Calculated properties

1. potassium tungsten nitride (K₃WN₃) (space group Cmcm), temperature: 600, bands: hse06, carriers: holes, doping: 19: r²SCAN's bands fitted to HSE06's (with spin-orbit coupling) E_CBM − E_VBM of the bands used (HSE06+SOC) 2.47 eV
2. lithium magnesium silver silicide (LiMgAgSi) (space group F-43m): r²SCAN+rVV10 E_form -0.12 eV/atom
3. Ni-Cu-Ga-Al compound NiCu₃Ga₄Al₄ (space group R3m): DFT (r2SCAN) net magnetization 0.00 μB/atom
4. Sc-Hf compound ScHf₃ (space group P6₃/mmc): DFT (r2SCAN) elastic shear modulus 61 GPa, Young's modulus E 150 GPa
5. strontium niobium oxide (Sr₆Nb₇O₂₁) (space group R-3): r²SCAN+rVV10 density 5.58 g/cc, ΔE vs. competing phases 1 meV atom⁻¹, cohesive energy 6.67 eV/atom, density of states at the Fermi energy 0.22 per eV per atom
6. zinc beryllium telluride (ZnBe₃Te₄) (space group C2), (11-2) facet: DFT (r2SCAN) γ_surf 0.40 J m-2
7. Rb₄La₂BiSbF₁₆ (space group P1): PBEsol, an upper bound E_nonpolar − E_polar 3.0 meV atom⁻¹, polarization switching barrier 11.6 meV atom⁻¹
8. HfTa₇Ge₈As₇Se (space group Pm): r²SCAN, with independent particles k_film(365 nm) 2.65, index of refraction of the film at 365 nm 3.94
9. cesium lead germanide (Cs₂PbGe) (space group C2): r²SCAN+rVV10 K0 13 GPa
10. Tb₃PS₂ (space group Immm), wavelength: 555, thickness: 200: PBEsol, from the optical spectrum plasma frequency ωp of the free electrons 5.71 eV
11. gallium tin telluride (Ga₂SnTe) (space group I-42d), start: r²SCAN, carriers: holes: G₀W₀@r²SCAN, with spin-orbit coupling where it matters, averaged at 300 K, over all directions avg. mh* at the G0W0 level 0.37 m₀
12. Ba-Pt-Zn compound BaPt₃Zn₂ (space group P6/mmm), (20-21) facet: DFT (r2SCAN) γ_surf 1.16 J m-2
13. Ba2CdTe3 (space group Pnma): r²SCAN+rVV10 density 5.70 g/cc, ΔE vs. competing phases -7 meV atom⁻¹, cohesive energy 3.80 eV/atom
14. Mo4TcSiB2 (space group I4/mcm), spin-orbit: if heavy: linear response in r²SCAN λe-ph 1.07
15. WTe₂I (space group Pmmn): G₀W₀@r²SCAN reduction in band dispersion at EF by G₀W₀ corrections to r²SCAN -3 %, G0W0 occupied bandwidth (r2SCAN starting point) 6.23 eV, G_0W_0(r²SCAN) QP spectral weight Z at the Fermi energy 0.69
16. Ac₂O₂Te (space group I4/mmm): r²SCAN+rVV10 density 8.38 g/cc, ΔE vs. competing phases -244 meV atom⁻¹, cohesive energy 6.50 eV/atom